DFT results

According to DFT-r2SCAN, Ga₄IrRu₂Sr (space group R-3m) has a mean Bader basin volume (Sr) of 20.0 Å³, a mean Bader basin volume (Ru) of 20.9 Å³, a mean Bader basin volume (Ir) of 18.1 Å³ and a mean Bader basin volume (Ga) of 15.7 Å³.

At the DFT-r2SCAN level, MnSi₂Ti₂ (space group P4/mbm) shows a states at the Fermi level per eV per atom of its element (Ti 3d) of 0.78, a states at the Fermi level per eV per atom of its element (Mn 3d) of 0.43 and a states at the Fermi level per eV per atom of its element (Si 3p) of 0.12.

According to DFT-r2SCAN, Sc4FeTe (space group C2/c) has an electrons per atom (filled shells, Sc 3d) of 1.9, a band centre from the Fermi level (filled shells, Sc 3d) of -1.50 eV, an electrons per atom (filled shells, Fe 3d) of 6.9, a band centre from the Fermi level (filled shells, Fe 3d) of -2.19 eV, an electrons per atom (filled shells, Te 5s) of 1.7 and a band centre from the Fermi level (filled shells, Te 5s) of -12.77 eV.

At the r2SCAN+U+rVV10 level, Br₄CuMn (space group P2) shows a net magnetic moment of 0.67 μB per atom.

According to GW (G₀W₀@r2SCAN), triclinic bikitaite (LiAlSi₂O₆·H₂O) has a calculated band gap of 8.80 eV.

At the r2SCAN+U level, RbNpCl6 (space group P-31c) shows a sizes of spin moments (with spin-orbit coupling, Np) of 2.06 μB.

According to DFT-HSE06, CaK₂O₇P₂ (space group P2₁/c) has a calculated least direct gap of 6.79 eV and a calculated band gap with spin-orbit coupling of 6.79 eV.

At the r2SCAN+rVV10 level, Br₆CaKTm (space group P-31c) shows an electrons per atom (filled shells, K 3p) of 6.0, a band centre from the valence band top (filled shells, K 3p) of -11.58 eV, an electrons per atom (filled shells, Tm 5d) of 1.7, an electrons per atom (filled shells, Br 4p) of 5.6 and a band centre from the valence band top (filled shells, Br 4p) of -1.06 eV.